CH₃C(CH₃)N adspecies on the Si termination of Mo₃Si(110); rev-vdW-DF2; shortest bond from adsorbate N to surface Si: 1.79 Å; shortest bond from adsorbate N to surface Mo: 2.19 Å; C-C bond length within the adsorbate: 1.50 Å; C-N bond length within the adsorbate: 1.29 Å
substitutional O at the Mo site 4.6 Å below the Si-terminated (101̄1) surface of hexagonal MoSi₂, oxygen relaxes away from the ideal site; rev-vdW-DF2 (remark: this method missed its lab check on pure metals); substitution energy (O taken from gaseous H2O minus H2, Mo returned to solid Mo): 3.02 eV
tetragonal zirconia, Si interstitial defect (Siᵢ), Δμi = 0 for all elements, relative to the elemental phases; rev-vdW-DF2 with HSE06 band edges (remark: a lower state may be missing; an unsure finite-size correction; not checked against measurements); formation energy with Fermi level in mid gap: -0.43 eV; most stable charge with Fermi level in mid gap: 4 e
a-InGaZnO₄ (6.9 OH/nm²), reaction MoO2Cl2 → MoO2Cl* + Cl*, at a gas pressure of 10 Pa, in a 1.16 nm² simulation cell; transition-state theory on rev-vdW-DF2//r2SCAN+rVV10 (remark: this method missed its lab check on sticking probabilities; no saddle was found; one patch of a glass that a learned potential made; the adsorbed molecule has a nearly broken bond; the slab has a lower form); log10 of the forward rate per site in s⁻¹, ignoring the reverse reaction (250 °C): 4.2
amorphous In-Ga-Zn oxide (In:Ga:Zn = 1:1:2), In atom (neighbours O at 2.08, 2.12, 2.12 and 2.18 Å; nearest metal Zn at 2.81 Å; 1.96 Å from the defect) with the most spin in its sphere at an O vacancy (charge +1; the missing O was bonded to 3 In and 1 Zn; nearest metals In at 2.0 Å, Zn at 2.0 Å, In at 2.4 Å, In at 2.8 Å and Zn at 3.7 Å); HSE06 on r2SCAN geometries (remark: not checked against measurements; a learned potential made the glass; this method's Ga and In couplings were 30 to 70% too small in two measured radicals; the isotropic part lacks core polarization; this form is never the stable one in HSE06); isotropic ¹¹⁵In hyperfine coupling: 2507 MHz; principal ¹¹⁵In hyperfine value (smallest in size): 2439 MHz; principal ¹¹⁵In hyperfine value (middle in size): 2445 MHz; principal ¹¹⁵In hyperfine value (largest in size): 2636 MHz
the aqueous cleavage of the Ge-H bond of Ge(GeH3)F2-H (a cluster model of germanium) by HF2⁻, 3 further explicit waters, etchant at 1 mol/L, associative path; PBE0-D3(BJ)/SMD//B3LYP-D4 (remark: this method missed its lab check; no saddle was found, so a constrained structure stands in for it); Gibbs energy of the first transition state relative to the separated reactants (Ge-F forms, 25 °C): 32.0 kJ/mol
CH₂CCHC(CH₂)O(ads) → CH₂CCHCCH₂(ads) + O(ads) on Si-terminated PtSi(011) (axes b < a < c); harmonic transition-state theory on r2SCAN+rVV10//rev-vdW-DF2 (remark: the same calculation in rev-vdW-DF2 missed its lab check on barriers; the surface itself rearranges); log10 of the backward rate constant in s⁻¹ (300 °C, per site at unit coverages): 1.8
monoclinic hafnium oxide (P2₁/c), substitutional B impurity at the Hf site (B_Hf), charge 0, spin 1/2, about C1 symmetry, nucleus: O with 3 Hf at 2.11 to 2.23 Å and 1 O at 2.19 Å, with the most spin; PBEsol on HSE06 geometries; isotropic ¹⁷O hyperfine coupling a: -20.2 MHz; axial ¹⁷O hyperfine coupling b (A∥ = a + 2b): -82.7 MHz; quadrupole coupling eQVzz/h of ¹⁷O: -7.88 MHz; net spin on the atom (in its Voronoi cell): 0.537 electrons
gaseous AlMe2(NHtBu), name: (tert-butylamido)dimethylaluminium; ωB97M-V without VV10//ωB97X-D3(BJ); dipole moment: 0.61 D
aqueous Ga-N scission with NH₃ as the etching species (Ga(OH)₂(H₂O)-NHGa(OH)₂(H₂O) cluster for GaN), 1 M etchant, 3 more waters treated explicitly, bond from the metal to the incoming group forms first; ωB97M-V/SMD//B3LYP-D4 (remark: this method missed its lab check; the change with temperature is unreliable; the metal has fewer neighbors than in many solids, so may react far more easily than its film; the metal may hold too few waters; ωB97M-V's barriers on metals are below measured ones; forms with a further bridge, which can be much lower, were left out); Gibbs energy barrier at 80 °C (largest rise from the reactants or any minimum reached first): 57.7 kJ/mol; log10 of the Eyring rate per bond in s⁻¹ (80 °C, 1 mol/L of etchant): 4.3
bare Al(111), Mo atom (in Cl2MoO; bonded to O and 2 Cl, and to 3 Al of the surface) of the adsorbed product of the step MoO2Cl2 → MoOCl2* + O*, coverage 0.91 per nm²; r2SCAN+rVV10 (remark: the product may have lower forms); bond length Mo-O: 1.84 Å; shortest bond length Mo-Cl: 2.36 Å; longest bond length Mo-Cl: 2.55 Å; shortest bond length Mo-Al (to the surface): 2.59 Å; longest bond length Mo-Al (to the surface): 2.90 Å; height above the adsorbate-free surface's top heavy atom: 2.0 Å
one Al atom on a substrate-free 1T-TiS₂ single layer with an isolated S vacancy in the upper atomic plane of S; r2SCAN+rVV10 (remark: this method missed its lab check); energy relative to the free atom (at the transition state for passing through): -1.64 eV; energy relative to bulk Al (at the transition state for passing through): 2.09 eV; energy relative to an adatom on the pristine sheet (at the transition state for passing through): 1.88 eV
the gas-phase reaction YCl2(NH2) → YCl2 + NH2; ωB97M(2)//PBE0-D3(BJ) (remark: not checked against measurements); bond dissociation enthalpy at 298 K: 418.8 kJ/mol
Sc-doped In₂O₃ (Ia-3, 9.5×10²⁰ cm⁻³, 3.12% of In sites substituted), periodic supercell, dopant charge state q = 0, site next to 6 O, undoped r2SCAN cell parameters, site point group 2, SOC not included; LAK on r2SCAN geometries (remark: the same calculation in HSE06 missed its lab check; another form is close in energy, and other methods may prefer it); computed change in the band gap on doping (between the host-like band edges): 0.090 eV
clean silicon (100) surface with p(2×2) ordering of buckled dimers, reaction SiH3Me → SiH2Me* + H* (SiH3Me = methylsilane), A = 1.18 nm² per cell; rev-vdW-DF2//r2SCAN+rVV10 (remark: r2SCAN+rVV10 missed its lab check on barriers; a lower path may exist); activation barrier (from the adsorbed state): 0.35 eV; transition-state energy (relative to the separated reactants): -0.20 eV
the reaction Me-amd* + HI* → HMe-amd* + I* on Ru(0001), HMe-amd: N,N'-dimethylacetamidine, Me-amd: N,N'-dimethylacetamidinate; harmonic transition-state theory on RPBE//rev-vdW-DF2; log10 of the forward rate constant in s⁻¹ (200 °C, per site at unit coverages): 5.7; log10 of the forward rate constant in s⁻¹ (300 °C, per site at unit coverages): 6.6; log10 of the forward rate constant in s⁻¹ (400 °C, per site at unit coverages): 7.3; log10 of the backward rate constant in s⁻¹ (300 °C, per site at unit coverages): -5.7